[ωB97X-D3(BJ)] gas-phase reaction Si(CH₃)₃(N(CH₃)₂) + GeH₄ → SiH(CH₃)₃ + GeH₃N(CH₃)₂: Si–H internuclear separation for the new bond in the first-listed product = 1.49 Å, Mayer bond index for the Si-H bond formed in the first product = 0.94, Hirshfeld stockholder charge on the first product's silicon atom = 0.36 e, Ge–N internuclear separation for the new bond in the second-listed product = 1.84 Å, Mayer bond order (MBO) of the newly formed Ge–N bond in the second product = 1.00, Ge Hirshfeld charge (product 2) = 0.33 e
[ωB97X-D3(BJ)] gas-phase ligand-exchange reaction RhHF₅ + SiH₄ → RhH₂F₄ + SiH₃F: r(Si-H) for the reacting bond of reactant 2 = 1.48 Å, Mayer bond order in reactant 2 of the Si–H bond involved in the reaction = 0.96, Hirshfeld charge on Si in the second reactant = 0.29 e
[ωB97X-D3(BJ)] gas-phase conversion of SiHF₂N(CH₃)₂ to SiF₃N(CH₃)₂ via protonolysis by HF with release of H₂: R_Si–H (reacting bond in reactant 1) = 1.47 Å, Si-H Mayer BO (reacting bond, reactant 1) = 0.96, Hirshfeld atomic charge on silicon in reactant 1 = 0.52 e, r(H-F) for the reacting bond of reactant 2 = 0.93 Å, Mayer bond order in reactant 2 of the H–F bond involved in the reaction = 0.97
[B3LYP-D4/C-PCM] the third transition state in the aqueous oxidation of the Si-H bond of SiH(NH2)2-H (a cluster model of hydrogen-rich nitride or polysilazane) by H2O2, 3 further explicit waters, etchant at 1 mol/L, multistep oxidation; at this point: Si-O forms and H transfer: distance between the central Si and the leaving H = 1.503 Å, imaginary frequency magnitude = 78 cm-1, Si···O distance for the bond being formed = 2.749 Å, angle between the forming bond and the leaving-group bond = 76 °
[ωB97X-D3(BJ)] the reactant complex of the gas-phase ligand exchange SiH2(CH3)(N(CH3)2) + Al(CH3)3 → SiH(CH3)2(N(CH3)2) + AlH(CH3)2, singlet: d(Si–H) for the bond broken by the reaction = 1.48 Å, Mayer bond order of the Si–H bond broken in the reaction = 0.97, d(Al–C) for the bond broken by the reaction = 1.98 Å, Mayer bond order of the Al–C bond broken in the reaction = 1.04, Si-C internuclear distance for the bond formed in going from reactants to products = 3.38 Å, Mayer bond order of the Si–C bond formed in the reaction = 0.03
[B3LYP-D4/C-PCM] the first intermediate in the aqueous cleavage of the Si-H bond of SiH(SiH3)(OH)-H (a cluster model of silicon) by OH⁻, 3 further explicit waters, etchant at 1 mol/L, associative path; at this point: adduct: distance between the central Si and the leaving H = 1.489 Å
[ωB97X-D3(BJ)] the gas-phase insertion SiH3N(CH3)2 + SiHCl → CH3N(CH3)SiH2SiH2Cl: d(Si–H) of the broken bond in the product = 3.23 Å, Mayer bond order between the formerly bonded Si and H atoms in the product = 0.00, Si-Si distance (new bond in the product) = 2.34 Å, Si-Si Mayer bond order (new bond in the product) = 0.91, d(Si–H) of the new bond in the product = 1.49 Å, Mayer bond order of the product's new silicon–hydrogen bond = 0.95
[ωB97X-D3(BJ)] gas-phase conversion of SiH₂Br₂ to SiH₃Br via protonolysis by H₂ with release of HBr: Si–H internuclear separation for the new bond in the first-listed product = 1.48 Å, Mayer bond index for the Si-H bond formed in the first product = 0.95, Hirshfeld stockholder charge on the first product's silicon atom = 0.31 e, H–Br internuclear separation for the new bond in the second-listed product = 1.42 Å, Mayer bond order (MBO) of the newly formed H–Br bond in the second product = 0.99
[B3LYP-D4/C-PCM] the first transition state in the aqueous cleavage of the Si-H bond of Si-H on the dimer of a nine-atom cage cut from Si(100) and capped with H (a cluster model of silicon) by HF2⁻ with NH4⁺, 3 further explicit waters, etchant at 1 mol/L, its parts already together, associative path; at this point: Si-F forms and 2 H transfers (remark: the vibrations don't confirm a saddle): distance between the central Si and the leaving H = 1.492 Å, Si···F distance for the bond being formed = 1.807 Å, angle between the forming bond and the leaving-group bond = 89 °
[B3LYP-D4/C-PCM] the intermediate in the aqueous oxidation of the Si-H bond of Si(SiH3)2F-H (a cluster model of silicon) by H2O2 with HCl, 3 further explicit waters, etchant at 1 mol/L, its parts already together, multistep oxidation; at this point: adduct: distance between the central Si and the leaving H = 1.490 Å, Si-O bond length (entering group) = 1.960 Å, angle subtended at the central atom by the added group and the leaving group = 80 °
[ωB97X-D3(BJ)] reactant complex of the gas-phase reaction MoH2Cp2 + Si(OCH3)(OSiH3)3 → MoH(CH3O)Cp2 + SiH(OSiH3)3, singlet; second reactant: a molecular model of a methoxy group; surface modeled: silica: Si-H internuclear distance for the bond formed in going from reactants to products = 3.12 Å, Mayer bond order of the Si–H bond formed in the reaction = 0.00
[ωB97X-D3(BJ)] gas-phase ligand-exchange reaction RuHCl₃ + SiH₄ → RuH₂Cl₂ + SiH₃Cl: r(Si-H) for the reacting bond of reactant 2 = 1.48 Å, Mayer bond order in reactant 2 of the Si–H bond involved in the reaction = 0.96, Hirshfeld charge on Si in the second reactant = 0.29 e
[B3LYP-D4/C-PCM] first transition state in the aqueous cleavage of the Si-H bond of Si(SiH3)3-H (a cluster model of silicon) by F⁻, 6 further explicit waters, etchant at 1 mol/L, associative path; at this point: Si-F forms: distance between the central Si and the leaving H = 1.484 Å, imaginary frequency magnitude = 50 cm-1, Si···F distance for the bond being formed = 2.036 Å, angle between the forming bond and the leaving-group bond = 83 °
[B3LYP-D4/C-PCM] first transition state in the aqueous oxidation of the Si-H bond of SiF3-H by H2O2 with HCl, 3 further explicit waters, etchant at 1 mol/L, its parts already together, multistep oxidation; at this point: Si-O forms and H transfer: distance between the central Si and the leaving H = 1.458 Å, imaginary frequency magnitude = 205 cm-1, Si···O distance for the bond being formed = 2.014 Å, angle between the forming bond and the leaving-group bond = 84 °
[ωB97X-D3(BJ)] activated complex in the gas-phase protolytic reaction between SiH₂I₂ and (CH₃)₃CNH₂ that yields SiHI₂NHC(CH₃)₃ and H₂, singlet-state reaction: r_Si–H (breaking bond) = 1.81 Å, breaking-bond Si-H MBO = 0.49, r_H–N (breaking bond) = 1.28 Å, breaking-bond H-N MBO = 0.38, incipient Si–N bond distance = 1.83 Å, Mayer bond order of the incipient Si···N bond = 0.86
[B3LYP-D4/C-PCM] intermediate in the aqueous oxidation of the Si-H bond of SiH2(GeH3)-H (a cluster model of SiGe) by H2O2 with NH3, 3 further explicit waters, etchant at 1 mol/L, its parts already together, multistep oxidation; at this point: adduct: distance between the central Si and the leaving H = 1.492 Å, Si-O bond length (entering group) = 2.000 Å, angle subtended at the central atom by the added group and the leaving group = 88 °
[B3LYP-D4/C-PCM] second transition state in the aqueous cleavage of the Si-H bond of Si(SiH3)3-H (a cluster model of silicon) by HF2⁻, 4 further explicit waters, etchant at 1 mol/L, associative path; at this point: Si-H breaks and H transfer: distance between the central Si and the leaving H = 1.923 Å, imaginary frequency magnitude = 399 cm-1
[ωB97X-D3(BJ)] transition state of the gas-phase ligand exchange WH2Cp2 + SiH3N(CH3)2 → WH(N(CH3)2)Cp2 + SiH4, singlet-state reaction: incipient Si–H bond distance = 1.63 Å, Mayer bond order of the incipient Si···H bond = 0.59
[ωB97X-D3(BJ)] the transition state of the gas-phase silylation GeH4 + Si2Cl6 → GeH3SiCl3 + SiHCl3, singlet path: incipient Si–H bond distance = 1.53 Å, Mayer bond order of the incipient Si···H bond = 0.62
[B3LYP-D4/C-PCM] first transition state in the aqueous oxidation of the Si-H bond of Si(SiH3)(OH)2-H (a cluster model of silicon) by H2O2 with HCl, 3 further explicit waters, etchant at 1 mol/L, its parts already together, multistep oxidation; at this point: Si-O forms and 2 H transfers: distance between the central Si and the leaving H = 1.476 Å, imaginary frequency magnitude = 470 cm-1, Si···O distance for the bond being formed = 1.911 Å, angle between the forming bond and the leaving-group bond = 85 °
[ωB97X-D3(BJ)] gas-phase SiHCl₃ oxidative addition at (TMM)Ru(CO)₂ forming (TMM)RuH(SiCl₃)(CO)₂, tmm: trimethylenemethane (remark: a species has a lower, rearranged form; the bond is only partly broken in the product): d(Si–H) of the broken bond in the product = 1.79 Å, Mayer bond order between the formerly bonded Si and H atoms in the product = 0.40, d(Ru–Si) of the new bond in the product = 2.35 Å, Mayer bond order of the product's new ruthenium–silicon bond = 0.76, d(Ru–H) of the new bond in the product = 1.63 Å, Mayer bond order of the product's new ruthenium–hydrogen bond = 0.52
[B3LYP-D4/C-PCM] first transition state in the aqueous cleavage of the Si-H bond of Si(GeH3)3-H (a cluster model of SiGe) by NH2O⁻, 3 further explicit waters, etchant at 1 mol/L, associative path; at this point: Si-O forms (remark: the vibrations don't confirm a saddle): distance between the central Si and the leaving H = 1.485 Å, imaginary frequency magnitude = 14 cm-1, Si···O distance for the bond being formed = 2.674 Å, angle between the forming bond and the leaving-group bond = 74 °
[B3LYP-D4/C-PCM] third transition state in the aqueous cleavage of the Si-H bond of Si(OSiH3)(SiH3)2-H (a cluster model of silicon's native oxide) by HF with H3O⁺, 3 further explicit waters, etchant at 1 mol/L, its parts already together, associative path; at this point: Si-H breaks and H transfer: distance between the central Si and the leaving H = 1.744 Å, imaginary frequency magnitude = 826 cm-1
[B3LYP-D4/C-PCM] intermediate in the aqueous cleavage of the Si-H bond of Si(OSiH3)(SiH3)2-H (a cluster model of silicon's native oxide) by NH2O⁻, 3 further explicit waters, etchant at 1 mol/L, associative path; at this point: adduct: distance between the central Si and the leaving H = 1.501 Å